r²SCAN predicts that InP (space group F-43m) doped with Pb to 1.2×10²¹ cm⁻³ (6.25% substitution of In) (non-SOC calculation, ordered array of charge-neutral dopants, undoped r2SCAN+rVV10 cell parameters) (remark: not checked against measurements; its carriers are neither clearly free nor bound) has a total magnetic moment per dopant of 0.88 μB, a local magnetic moment of Pb of 0.13 μB and a spin magnetic moment on the atoms coordinating Pb of 0.38 μB.